* Sr2Ir3InSn4 (P-4m2): DFT-r2SCAN states at the Fermi level 0.60 per eV per atom
* Pd3Cu2In2 (C2/m): DFT-r2SCAN mean Bader basin volume (Pd) 17.4 Å³, mean Bader basin volume (Cu) 12.5 Å³, mean Bader basin volume (In) 15.5 Å³